crystal & space group & method & cell volume per atom [Å^3/atom] \\
\hline
Mg3NBi & Pm-3m & r2SCAN+SOC & 17.0 \\
LiCuS & P-6m2 & SG4 & 15.1 \\